Calculated properties

Ru at the coincidence interface of Mo(110) with bcc Ta(110), one solute atom per 0.63 nm², matched at 9:8 surface cells, rotated by 19.5°, Ta strained by 1.1% and 1.1% by r2SCAN meta-GGA (remark: this method missed its lab check; an idealized interface, with no sites tried inside the Ta; an atom of the conductor has entered the other material) -> effect of solute on work of separation, per solute atom, Rice-Wang (positive = cohesion-enhancing, negative = embrittling), Mo-side fracture surface carrying the solute 0.01 eV, solute-induced change in work of separation, with the solute on the Mo side after fracture 0.00 J m⁻²
Mn segregant at the N-terminated Mo(110)/TiN(111) coincidence interface, one solute atom per 0.98 nm², matched at 14:13 surface cells, rotated by 0.8°, TiN strained by 0.2% and -2.7% by r2SCAN meta-GGA (remark: this method missed its lab check; an idealized interface, with no sites tried inside the TiN; the fracture surfaces are metastable) -> free-surface minus interface segregation energy per solute atom (Rice-Wang, negative = embrittling), with the solute on the TiN fracture surface -1.89 eV, solute effect on work of separation, ΔW_sep per unit area, solute on the TiN cleavage surface -0.31 J m⁻²
Ta at the Σ13 (431)[-111] STGB in fcc Cu, one solute atom per 0.98 nm² by DFT (PBEsol) (remark: only its sign in r2SCAN was checked against measurements) -> free-surface minus interface segregation energy per solute atom (Rice-Wang, negative = embrittling), with the most stable site on either fracture surface 0.36 eV
substitutional Cu on an Mo site at the coincidence interface between tetragonal MoSi₂(110) and Si-terminated cubic 3C-SiC(111), one solute atom per 0.71 nm², matched at 4:9 surface cells, rotated by 0.1°, SiC strained by -2% and -2.3% by DFT (PBEsol) (remark: the same calculation in r2SCAN missed its lab check; an idealized interface, with no sites tried inside the SiC) -> free-surface minus interface segregation energy per solute atom (Rice-Wang, negative = embrittling), with the solute on the MoSi₂ fracture surface -1.05 eV
Ca segregant at the coincidence interface between Cu(111) and β-Si₃N₄(0001), one solute atom per 0.50 nm², matched at 9:1 surface cells, rotated by 0°, Si3N4 strained by -0.3% and -0.3% by RPBE (remark: the same calculation in r2SCAN missed its lab check; an idealized interface, with no sites tried inside the Si3N4; the conductor would break within itself first; the fracture surfaces are metastable) -> effect of solute on work of separation, per solute atom, Rice-Wang (positive = cohesion-enhancing, negative = embrittling), Cu-side fracture surface carrying the solute -0.57 eV
Ag segregant at the coincidence interface between Ir(111) and β-Si₃N₄(0001), one solute atom per 1.60 nm², matched at 25:3 surface cells, rotated by 30°, Si3N4 strained by 3.2% and 3.2% by r2SCAN meta-GGA (remark: this method missed its lab check; an idealized interface, with no sites tried inside the Si3N4; the fracture surfaces are metastable) -> effect of solute on work of separation, per solute atom, Rice-Wang (positive = cohesion-enhancing, negative = embrittling), Ir-side fracture surface carrying the solute -0.05 eV, solute-induced change in work of separation, with the solute on the Ir side after fracture -0.01 J m⁻²
Cu substituted at Al sites of the Al₃Sc(111)/3C-SiC(111) coincidence interface, Si-terminated on the 3C-SiC side, one solute atom per 1.16 nm², matched at 4:13 surface cells, rotated by 13.9°, SiC strained by 4.1% and 4.1% by RPBE (remark: the same calculation in r2SCAN missed its lab check; an idealized interface, with no sites tried inside the SiC; the conductor would break within itself first; includes a transfer of charge that parted faces wouldn't have) -> free-surface minus interface segregation energy per solute atom (Rice-Wang, negative = embrittling), with the solute on the SiC fracture surface 1.21 eV
substitutional Sn on the Si site at the Si-terminated CoSi₂(111)/β-Si₃N₄(0001) coincidence interface, one solute atom per 0.49 nm², matched at 4:1 surface cells, rotated by 0°, Si3N4 strained by -1.2% and -1.2% by r2SCAN meta-GGA (remark: this method missed its lab check; an idealized interface, with no sites tried inside the Si3N4; depends on the coverage, as the cell is narrow; the fracture surfaces are metastable) -> free-surface minus interface segregation energy per solute atom (Rice-Wang, negative = embrittling), with the solute on the CoSi₂ fracture surface -1.69 eV, solute effect on work of separation, ΔW_sep per unit area, solute on the CoSi₂ cleavage surface -0.55 J m⁻²